Computed values

Crystal & Symmetry & Theory & Magnetization M [μB/atom] \\
\hline
CoMnRhSi & F$\bar{4}$3m & DFT (PBEsol) & 1.25 \\